[GGA-PBE] C4NbTi3 [Pmmm, orthorhombic], ε_biax = -1.2% in the (001) plane: computed energy band gap = 0.00 eV